Simulation summary

A Ga substitutional on Al (site 2 of 4) in ordered AlAs₀.₈₇₅Sb₀.₁₂₅ (C2, No. 5) (1 out of 16) was studied in LDA (remark: doubtful: it includes the strain energy of another functional's geometry), where its substitutional energy equals 0.29 eV.
Within PBE, O substituting for N in layered hexagonal AlN (P63/mmc) (1 in 24) (remark: doubtful: it includes the strain energy of another functional's geometry) is found to have a substitutional energy of 0.19 eV.
Within LDA, a Pb substitutional on Ba (site 3 of 3) in Ba₄Nb₂O₉ (P6₃/m, No. 176) (1 out of 8) (remark: doubtful: it includes the strain energy of another functional's geometry) is found to have a substitutional energy of 3.88 eV.
Within PBE, Se substituting for P in BaAl2P2 (P63/mmc) (1 in 12) is found to have a substitutional energy of -0.38 eV.
Mg substituting for Zn (site 1 of 3) in CdZn3O4 (Pm) (1 in 12) was studied in WC (remark: doubtful: it includes the strain energy of another functional's geometry), where its substitutional energy equals -2.37 eV.
Within r2SCAN, an Au substitutional on Zn (site 2 of 2) in Cd₄Zn₂SSe₅ (P3m1, No. 156) (1 out of 6) is found to have a substitutional energy of 2.47 eV.
Within r2SCAN, a Cd substitutional on Al in ordered Al₀.₂₅In₀.₇₅N (P-43m, No. 215) (1 out of 4) is found to have a substitutional energy of 5.14 eV.
A Nb substitutional on W (site 4 of 4) in ordered WS₁.₂₅Te₀.₇₅ (P3m1, No. 156) (1 out of 12) was studied in PBE (remark: doubtful: it includes the strain energy of another functional's geometry), where its substitutional energy equals -1.31 eV.
Within PBE, Ag substituting for Pb (next to 6 Te) in Pb2MgSeTe2 (P3m1) (1 in 8) (remark: doubtful: it includes the strain energy of another functional's geometry) is found to have a substitutional energy of 1.49 eV.
Within LDA, S substituting for Sb in Ca3NSb (Pm-3m) (1 in 7) (remark: doubtful: it includes the strain energy of another functional's geometry) is found to have a substitutional energy of -0.07 eV.
An Al substitutional on Sn in AgSn₂ (Fm-3m, No. 225) (1 out of 16) was studied in r2SCAN+D3(BJ)+SOC (remark: doubtful: it includes the strain energy of another functional's geometry), where its substitutional energy equals 0.15 eV.
An Al substitutional on Si in SrSi₂ (P4₁32, No. 213) (1 out of 16) was studied in LDA (remark: doubtful: it includes the strain energy of another functional's geometry), where its substitutional energy equals 0.18 eV.
A Ga substitutional on Au in AuBe (P2₁3, No. 198) (1 out of 16) was studied in MACE-MPA-0 (machine-learned potential), where its substitutional energy equals 0.54 eV.
Within PET-MAD-S 1.6 (machine-learned potential), a Zn substitutional on Ga in Ga₃Al₃As₃SbP₂ (P31m, No. 157) (1 out of 9) is found to have a substitutional energy of 0.45 eV.
Within PBE, a Sn substitutional on Ga (next to 4 As) in Ga₂AlNAs₂ (Imm2, No. 44) (1 out of 10) (remark: doubtful: it includes the strain energy of another functional's geometry) is found to have a substitutional energy of 1.17 eV.
A Se substitutional on As (site 2 of 3) in ordered AlP₀.₅As₀.₅ (Pm, No. 6) (1 out of 6) was studied in PBE, where its substitutional energy equals 0.38 eV.
Hf substituting for Ta in Ta2Nb3N5 (P-6m2) (1 in 8) was studied in PBE, where its substitutional energy equals -0.16 eV.
Within PBE, O substituting for N (site 2 of 4) in MoWN2 (P3m1) (1 in 16) is found to have a substitutional energy of -0.23 eV.
Within MACE-MPA-0 (machine-learned potential), an In substitutional on Ga (site 1 of 3) in Ga₃Al₃P₂As₄ (P3m1, No. 156) (1 out of 9) is found to have a substitutional energy of 0.55 eV.
Within SCAN, a Sr substitutional on Na in NaCrO₂ (C2/m, No. 12) (1 out of 8) (remark: doubtful: it includes the strain energy of another functional's geometry) is found to have a substitutional energy of 1.17 eV.
Within PBE, Mg substituting for Cu in CuAlSiSe4 (C2) (1 in 6) is found to have a substitutional energy of -1.86 eV.
An Al substitutional on Cd (site 3 of 3) in ordered Cd₀.₅Zn₀.₅Te (P3m1, No. 156) (1 out of 9) was studied in PBEsol, where its substitutional energy equals 0.88 eV.
A Pb substitutional on In in Y₃In₂N₅ (R-3m, No. 166) (1 out of 6) was studied in r2SCAN, where its substitutional energy equals 2.38 eV.
Within PBEsol, a Sb substitutional on Se in 2H-WSSe (1 out of 8) (remark: doubtful: it includes the strain energy of another functional's geometry) is found to have a substitutional energy of 2.31 eV.
Within MACE-MPA-0+D3(BJ) (machine-learned potential), a Cd substitutional on In in delafossite CuInO₂ (R-3m, No. 166) (1 out of 7) is found to have a substitutional energy of 1.45 eV.
Within MACE-MPA-0 (machine-learned potential), a Ti substitutional on Zr (site 2 of 2) in ordered Hf₀.₅Zr₀.₅H₂ (Imma, No. 74) (1 out of 4) (remark: doubtful: it relaxed to a cell whose proportions differ from the given one's by over 8%) is found to have a substitutional energy of 0.33 eV.
Within PBEsol, a C substitutional on N in Ti₂InN MAX phase (1 out of 8) is found to have a substitutional energy of 1.71 eV.
Within revTPSS, a Sb substitutional on Ge in ordered Ge₀.₂₅Si₀.₇₅ (Amm2, No. 38) (doped at 1 in 8, biaxially strained by +0.75% in the (11-20) plane) (remark: doubtful: it includes the strain energy of another functional's geometry) is found to have a substitutional energy of 0.99 eV.
A C substitutional on B in hexagonal ReB₂ (1 out of 16) was studied in PBEsol, where its substitutional energy equals 1.46 eV.
A Ti substitutional on Zr in ordered Hf₀.₅Zr₀.₅O₂ (Pmn2₁, No. 31) (1 out of 4) was studied in r2SCAN (remark: doubtful), where its substitutional energy equals 1.38 eV.
Within SevenNet-l3i5+D3(BJ) (machine-learned potential), a N substitutional on O in LiInO₂ (R-3m, No. 166) (1 out of 14) is found to have a substitutional energy of 4.53 eV.
Within SevenNet-0 (machine-learned potential), Si substituting for Al in Al (I4/mmm) (1 in 36) is found to have a substitutional energy of 0.29 eV.